With HSE06, we obtain for the (11-20) surface of CaCu2Si (R-3m) (4.1 Å film) (remark: doubtful: it includes the strain energy of another functional's geometry) a surface energy σ of 1.0 J/m2.
Calculations on the (100) surface of V2WSi2 (P4/mbm) (12.9 Å film) with r²SCAN+SOC (remark: doubtful: it includes the strain energy of another functional's geometry) yield a surface energy σ of 2.5 J/m2.
Calculations on the (001) surface of NaScGe2O6 (C2/c) (8.0 Å film) with LDA (remark: doubtful: it includes the strain energy of another functional's geometry) yield a surface energy σ of 1.4 J/m2.
With r²SCAN+rVV10, we obtain for the O₆SnTa₂(010) surface (C2/m) (7.7 Å film) a surface energy σ of 0.8 J/m2.
With HSE06, we obtain for the (101) surface of SrNi4Sn2 (I4/mcm) (5.5 Å film) (remark: doubtful: it includes the strain energy of another functional's geometry) a surface energy σ of 1.2 J/m2.
Calculations on the AlTi₃(100) surface (I4/mmm) (3.9 Å film) with EAM (force field) yield a surface energy σ of 1.4 J/m2.
With HSE06, we obtain for the (10-10) surface of CoPt5 (P-62m) (4.1 Å film) (remark: doubtful: it includes the strain energy of another functional's geometry) a surface energy σ of 1.8 J/m2.
Calculations on the (100) surface of FrCuF3 (I4/mcm) (9.9 Å film) with PET-MAD-S 1.6 (machine-learned potential) yield a surface energy σ of 0.4 J/m2.
With PBEsol, we obtain for the Al₅CoRu₄(110) surface (P4/mmm) (8.3 Å film) a surface energy σ of 2.5 J/m2.
With WC, we obtain for the Al₂Ni₂Ru₃Ti₃(010) surface (Amm2) (4.1 Å film) (remark: doubtful: it includes the strain energy of another functional's geometry) a surface energy σ of 2.4 J/m2.
With WC, we obtain for the (100) surface of Ag4Al3 (Immm) (7.6 Å film) (remark: doubtful: it includes the strain energy of another functional's geometry) a surface energy σ of 1.1 J/m2.
Calculations on the Mg₂Te₃Zn(010) surface (Cc) (20.1 Å film) with HSE06 yield a surface energy σ of 0.3 J/m2.